DFT results

r2SCAN+rVV10 predicts that a freestanding (111)-oriented monoclinic HfO$_2$ (P21/c) thin film with a thickness of 6 cation layers (bare) (remark: not checked against measurements) has a surface stress component parallel to the 7.26 Å lattice vector (positive = tensile) of 4.84 N/m, a surface stress σ$_s$ perpendicular to the 7.26 Å cell vector (negative if compressive) of 2.17 N/m and an absolute in-plane shear surface stress parallel to the 7.26 Å cell edge of 1.42 N/m.